Simulation summary

1. Hf<sub>5</sub>CuZn<sub>4</sub>(101) slab (space group P4/mmm, tetragonal), 9.5 Å film: DFT-r2SCAN specific surface energy 2.15 J m-2
2. Hf<sub>2</sub>CuGe(100) slab (space group P2<sub>1</sub>/m, monoclinic), 9.9 Å film: PET-OMat-S (machine-learned potential) specific surface energy 1.59 J m-2
3. BaAg<sub>2</sub>Te<sub>2</sub>(010) slab (space group Pnma, orthorhombic), 4.6 Å film: mBEEF (remark: doubtful: it includes the strain energy of another functional's geometry) specific surface energy 0.30 J m-2
4. YIr<sub>4</sub>Ga<sub>6</sub>(001) slab (space group I-42m, tetragonal), 4.6 Å film: PET-OMAD-S (machine-learned potential) specific surface energy 1.79 J m-2
5. HgGeSe(100) slab (space group P2<sub>1</sub>/m, monoclinic), 7.9 Å film: DFT-PBEsol specific surface energy 0.28 J m-2
6. Rh<sub>2</sub>Pt(0001) slab (space group P-3m1, trigonal), 19.9 Å film: DFT-HSE06 (remark: doubtful: it includes the strain energy of another functional's geometry) specific surface energy 2.54 J m-2
7. Cu<sub>3</sub>Si(0001) slab (space group P6<sub>3</sub>/mmc, hexagonal), 6.1 Å film: HSEsol (remark: doubtful: it includes the strain energy of another functional's geometry) specific surface energy 1.42 J m-2
8. vacancy-ordered double perovskite Cs2HfBr6 (space group Fm-3m), (111) surface, 6.2 Å film: rMS-RPBEl (remark: doubtful: it includes the strain energy of another functional's geometry) specific surface energy 0.01 J m-2